Task: estimate the r²SCAN+rVV10 result for the reaction O-SiMe3* + AlMe3 → O-AlMe2* + SiMe4 (inhibitor's displacement; following O-H* + SiMe3(NMe2) → O-SiMe3* + HNMe2; the grafted Si is bonded to one O of the surface) on hydroxylated α-Al2O3(0001), with 15.3 bridging OH per nm² (1.37 nm² cell) (remark: not checked against measurements).
Answer: adsorption energy before reaction (negative if bound) -0.67 eV and reaction energy for the lowest-energy site found, between separated reactants and separated products -1.39 eV

Q: What does RPBE//r²SCAN+rVV10 give for the etch step (*Si)GeH(OH)2 + H2O(g) → *SiH + GeH(OH)3(g) (H2O breaking the last Ge-Si back bond) on Si(111) with one H on each top Si atom (1.15 nm² surface cell) (remark: not checked against measurements)?
A: The adsorption energy before reaction (negative if bound) is -0.10 eV, the reaction energy from the separated reactants to the separated products is -0.14 eV, the energy of the adsorbed products relative to the separated reactants, before desorption is 0.00 eV and the product desorption energy is -0.14 eV.

Q: What does r²SCAN+rVV10 give for the reaction AsH3(g) → AsH2* + H* (dissociative adsorption; AsH2 goes to the Ga atom and H to the Ge atom) at the two atoms of one dimer (bare Ge and bare Ga) on clean Ge(001)-2x1 (2.56 nm² surface cell) (remark: not checked against measurements; the adsorbed state is at another site)?
A: The adsorption energy before reaction (negative if bound) is -0.76 eV.

Task: estimate the r²SCAN+rVV10 result for the reaction O-MoCl4* + MeOH → O-MoCl3(OMe)* + HCl (co-reactant's ligand exchange; following O-H* + MoCl5 → O-MoCl4* + HCl; the grafted Mo is bonded to one O of the surface) on α-cristobalite SiO2(101) with 4.9 single silanols per nm² (1.63 nm² cell) (remark: not checked against measurements).
Answer: adsorption energy before reaction (negative if bound) -1.21 eV, reaction energy from separated reactants to separated products 0.10 eV, reaction energy for the lowest-energy site found, between separated reactants and separated products -0.53 eV, E(adsorbed products) − E(separated reactants), before desorption -0.54 eV and desorption energy of the gaseous product 0.64 eV

Q: What does HSE06-D3(BJ)//r²SCAN+rVV10 with a ωB97M-V cluster correction give for the reaction SiH2Cl2(g) → SiH2Cl* + Cl* (dissociative adsorption) at the two atoms of one dimer (bare Ge and bare Ge) on otherwise Cl-saturated Ge(001)(2×1) (2.56 nm² surface cell) (remark: not checked against measurements)?
A: The adsorption energy before reaction (negative if bound) is -0.85 eV and the energy of the product relative to the separated reactants is -1.48 eV.

Task: estimate the RPBE//r²SCAN+rVV10 result for the reaction N-AlMe(OiPr)* + N → N-AlMe(OCMe2)* + NH (hydrogen abstraction by a radical; following N-H* + AlMe2(OiPr) → N-AlMe(OiPr)* + CH4; the grafted Al is bonded to one N and one NH2 of the surface) on NH$_{2}$/H-terminated AlN(10-10) (one NH$_{2}$ per surface Al, one H per surface N) (0.93 nm² supercell) (remark: not checked against measurements; no other adsorption site was searched).
Answer: reactant adsorption energy (negative if bound) 0.02 eV

Task: estimate the rev-vdW-DF2//r²SCAN+rVV10 result for the reaction GaCl(g) + H* → GaHCl* (insertion in a surface bond) at a surface Ga atom on H-covered GaN(0001) (H on three top atoms in four, 1.05 nm² cell) (remark: not checked against measurements).
Answer: adsorption energy before reaction (negative if bound) -1.60 eV and energy of the product relative to the separated reactants -1.38 eV

Task: estimate the HSE06-D3(BJ)//r²SCAN+rVV10 result for the reaction SnH4(g) + H* → SnH3* + H2(g) (exchange with a surface group; the two bonds swap partners) at a surface Ge atom next to Si on Si(001)-(2×1):H (2.36 nm² surface cell) (remark: not checked against measurements).
Answer: adsorption energy before reaction (negative if bound) -0.36 eV, reaction energy from separated reactants to separated products -0.78 eV, E(adsorbed products) − E(separated reactants), before desorption -0.84 eV and desorption energy of the gaseous product 0.07 eV

Q: What does RPBE//r²SCAN+rVV10 give for the reaction SiH2Cl2(g) → SiH2Cl* + Cl* (dissociative adsorption) at the two atoms of one dimer (bare Si and bare Si) on H-terminated Si(001)-(2×1) apart from the reaction site, with one Sn atom in the nearest equivalent top-layer site not bonded to the reaction site (2.36 nm² surface cell) (remark: not checked against measurements)?
A: The adsorption energy before reaction (negative if bound) is 0.12 eV and the energy of the product relative to the separated reactants is -1.65 eV.

Q: What does r²SCAN+rVV10 give for the reaction SiH3CH3(g) → SiH2CH3* + H* (dissociative adsorption) at the two atoms of one dimer (bare Si and bare Si) on clean Si0.75Ge0.25(001)-2×1 (2.41 nm² cell) (remark: not checked against measurements; one random arrangement of the alloy)?
A: The adsorption energy before reaction (negative if bound) is -0.69 eV and the energy of the product relative to the separated reactants is -2.30 eV.

Task: estimate the HSE06-D3(BJ)//r²SCAN+rVV10 result for the etch step CH2F2(g) → CH2F (on 1 Hf and 1 O) + F (on 2 Hf) (CH2F2 breaking its C-F bond) on clean monoclinic HfO$_{2}$(001) surface (1.06 nm² surface cell) (remark: not checked against measurements; the surface is metastable, as it has a lower form).
Answer: adsorption energy before reaction (negative if bound) -0.66 eV and E(product) − E(separated reactants) -3.33 eV

Task: estimate the ωB97M-V//r²SCAN+rVV10 result for the reaction N-H* + GaEt3 → N-GaEt2* + C2H6 (first ligand exchange) on beta-Si$_{3}$N$_{4}$ (0001) surface, 6.0 NH$_{2}$/nm² + 6.0 NH/nm² (1.50 nm² surface cell) (remark: not checked against measurements).
Answer: adsorption energy before reaction (negative if bound) -1.23 eV, reaction energy from separated reactants to separated products -0.93 eV, reaction energy for the lowest-energy site found, between separated reactants and separated products -1.21 eV, E(adsorbed products) − E(separated reactants), before desorption -1.25 eV and desorption energy of the gaseous product 0.32 eV

Task: estimate the HSE06-D3(BJ)//r²SCAN+rVV10 result for the ligand transfer F* + AlCl(CH3)2 → CH3* + AlFCl(CH3), which hands CH3 to a top Zn atom (originally bonded to 5 F) on ZnF2(110) (1.65 nm² cell) (remark: not checked against measurements).
Answer: adsorption energy before reaction (negative if bound) -2.00 eV, reaction energy from the separated reactants to the separated products 0.31 eV, energy of the adsorbed products relative to the separated reactants, before desorption -1.95 eV, product desorption energy 2.26 eV and energy change of reaction at infinite separation of reactants and products, using the lowest-energy form of the surface found 0.05 eV